Calculated properties

Nb<sub>2</sub>CN [Pmmn], neutral interstitial C, supercell of 32 atoms
functional: DFT-PBEsol
maximum host-atom displacement Δr<sub>max</sub>: 0.430 Å

PbGeSi<sub>4</sub> [P3m1], (11-20) face, slab thickness = 6.1 Å
functional: DFT-r2SCAN
remark: doubtful: it includes the strain energy of another functional's geometry
γ<sub>surf</sub>: 0.9 J/m²

Zr2SiGe [Pmn21], Ga substituting for Si, 25% Ga
functional: AM05
density of electronic states g(E) within roughly 0.4 eV on either side of the Fermi level: 0.339 states/eV per atom

Li<sub>2</sub>MgPb [Fm-3m], neutral Li vacancy, supercell of 32 atoms
functional: DFT-PBEsol
remark: doubtful
density of electronic states g(E) within roughly 0.4 eV on either side of the Fermi level: 0.249 states/eV per atom

anti-CdCl2-type Cs2O [R-3m], (11-20) surface, 14.4 Å film
functional: DFT-r2SCAN
calculated energy gap: 1.1 eV
measured: Cs2O (R-3m): band gap = 2.1 eV (n-type, approximate)

orthorhombic PdSn, (001) face, slab thickness = 9.4 Å
functional: PET-OMAD-S (machine-learned potential)
γ<sub>surf</sub>: 1.0 J/m²

MgZn3O4 [Pm], N substituting for O (site 3 of 4), 12.5% N
functional: DFT-PBEsol
net spin magnetic moment per cell: 0.955 μ_B
maximum local spin moment: 0.351 μ_B

Sn<sub>4</sub>Ge<sub>3</sub> [C2/m], (001) face, slab thickness = 18.4 Å
functional: DFT-PBEsol
γ<sub>surf</sub>: 0.4 J/m²

CuZnS<sub>2</sub> [P-4m2], neutral S vacancy, supercell of 32 atoms
functional: DFT-PBEsol
density of electronic states g(E) within roughly 0.4 eV on either side of the Fermi level: 0.487 states/eV per atom

TaWO<sub>4</sub> [Cmmm], neutral antisite W on the Ta sublattice, 24-atom supercell, referenced to the pure elements
functional: DFT-r2SCAN
remark: doubtful
E<sub>form</sub>: 1.4 eV

FeAsS [P21/c], (010) surface, 5.6 Å film
functional: DFT-PBEsol
remark: doubtful
γ<sub>surf</sub>: 1.5 J/m²

WMoS<sub>2</sub>Se<sub>2</sub> [Pm]
functional: PBE+D3(BJ)
ΔE<sub>f</sub>: -0.8 eV per atom

potarite (PdHg), Al-for-Hg substitution, 1 in every 16 substituted
functional: DFT-PBEsol
energy of substitution: -1.1 eV

Mg<sub>2</sub>CdZnO<sub>4</sub> [Cm]
functional: DFT-PBE
V/N: 13 Å³/atom

Hg<sub>2</sub>Zn<sub>3</sub>S<sub>4</sub>Se [R3m], (11-20) face, slab thickness = 4.0 Å
functional: DFT-PBE
conduction band minimum below the vacuum level: 3.4 eV

In3Ga2P4As [R3m], (11-20) surface, 4.1 Å film
functional: DFT-PBE
IP: 5.4 eV